At the r2SCAN meta-GGA level, RhAl(110) (CsCl structure type) with a single C atom adsorbed per surface supercell (surface unit cell of area 100 Å²) shows a mean Al-C bond length between added atoms and the substrate of 1.91 Å and a mean Rh-C bond length between added atoms and the substrate of 2.09 Å.